| Crystal | Symmetry | Case | Method | Remark | Result | expt. |
|---|---|---|---|---|---|---|
| (101̄0) hexagonal Hf₂NiAsP surface | No. 194 | 9.8 Å slab | PBEsol | - | electron work function 3.93 eV | - |
| orthorhombic Cs₂PtCl₂Br₂ | No. 25 | O-for-Br substitution, substitution level 1/8 | HSE06 | - | cell parameter a 4.820 Å; unit-cell parameter b 7.645 Å; c-axis lattice parameter 7.662 Å; average distance from the dopant site to its nearest neighbor 1.861 Å; change in cell volume per atom -1.889 % | - |
| rhombohedral V₂CrGaO₆ | No. 146 | neutral vanadium vacancy (site 2 of 2), 40-atom supercell | AK13 | - | total spin moment per cell 1 μB; highest spin moment of any atom 2.871 μB | - |
| orthorhombic Ba₂F₅ | No. 72 | S-for-F substitution (site 2 of 3), substitution level 1/20 | HSE06 | doubtful: the average over energy may be far from the value at the Fermi level itself, and can even change the other way | DOS within ~0.4 eV of E_F 0.101 states/eV per atom | - |
| orthorhombic ZrSnSe₄ | No. 36 | - | HSE06+D3(BJ) | doubtful: it includes the strain energy of another functional's geometry | E_f -0.96 eV atom⁻¹ | - |
| orthorhombic Mg₂YAg | No. 63 | neutral Y on the Mg site, 32-atom supercell, referenced to the pure elements | r2SCAN | - | E_f 0.61 eV | - |
| tetragonal ordered BaIrSn₀.₅Si₀.₅ | No. 99 | - | PBEsol | - | cell parameter a 4.268 Å; c-axis lattice parameter 8.724 Å | - |
| orthorhombic FeMn₅Pt₄ | No. 38 | - | PBEsol+DMFT | - | largest long-lived d-shell local moment in the paramagnetic state 3.849 μB; maximum equal-time d-shell moment 3.966 μB | - |
| PdSi2P3 | Imm2 | neutral P vacancy (next to 1 Pd and 3 Si), 30-atom cell | HSE06 | doubtful: the average over energy may be far from the value at the Fermi level itself, and can even change the other way | DOS within ~0.4 eV of E_F 0.119 states/eV per atom | - |
| LuCuCoP2 | I-4m2 | (100) surface, 3.8 Å film | r2SCAN | - | DOS within ~0.2 eV of E_F 0.292 states/eV per atom | - |
| orthorhombic Cr₃CN | No. 63 | - | v2-sregTM | - | DOS within ~0.2 eV of E_F 0.942 states/eV per atom | - |
| zinc blende aluminum arsenide | - | Sn-for-Al substitution, substitution level 1/27 | mBJ | - | calculated width of the largest electronic gap close to E_F 1.802 eV; calculated energy gap between occupied and unoccupied states 0.000 eV | undoped AlAs (F-43m): band gap = 2.2 eV (0 K) |
| tetragonal ordered Mg₀.₅Zn₀.₅Sc | No. 123 | neutral Zn on the Sc site, 32-atom supercell, referenced to the pure elements | PBEsol | - | E_f 0.51 eV | - |
| Zr₂TiCu | - | (110) thin film, ≈11 Å thick, Cu → Au substitution at the outermost Cu sites | optB88-vdW | - | electron work function 4.25 eV | - |
| tetragonal MgSc₂CSb | No. 123 | neutral interstitial C, 30-atom supercell, referenced to the pure elements | r2SCAN | - | E_f 0.91 eV | - |
| YNiCu | - | (110) thin film, approximately 9 Å thick, indexed in the ordered unit cell, with Au on the outermost Cu sites | mBEEF | - | electron work function 3.64 eV | - |